formula, symmetry, system, method, result
ZrSc3N4, Pm-3m, "neutral Zr vacancy, 32-atom cell", r2SCAN meta-GGA, electronic DOS in a window of about ±0.4 eV centered on the Fermi energy 0.019 states/eV per atom
pentatantalum trisilicide, "Fmmm, no. 69", "Cd_Si defect (10-fold site), 1 in 12", HSE03, electronic DOS in a window of about ±0.4 eV centered on the Fermi energy 0.270 states/eV per atom
Fe6Co, -, "film, in (11-20) orientation,, about 10 Å thick ({321} on the underlying cubic axes), with Mn for the outermost Fe", DFT-LDA, magnetic moment per atom 2.32 μB/atom
Si2CGe, "Fmm2, no. 42", -, r2SCAN meta-GGA, cell volume per atom 16.4 Å^3/atom